1. calcium scandium platinum phosphide Ca2ScPt7P3 in #119, point defect Sc_i^{0}, supercell of 26 atoms: DFT (PBEsol) density of states within about 0.4 eV of the Fermi energy 0.344 states/eV per atom
2. magnesium zinc nitride Mg2ZnN2 in #139, (110) surface plane, 13.3 Å thick film: DFT (r2SCAN) ionization potential (IP) 4.45 eV
3. strontium ruthenium thallium oxide Sr2RuTlO6 in #12: r2SCAN+rVV10 (remark: not the ground state) maximum site-projected spin moment 1.788 μ_B
4. ZrV2SnSe8 in C2, sheet, 1 layer: DFT (r2SCAN) workfunction 5.87 eV